According to r²SCAN, Cu-site Au in amorphous Cu50Zr50 (average over sites) (remark: a learned potential made the glass) has an Au magnetic moment of 0 μ_B and a first-neighbour distance of the Au atom of 2.61 Å.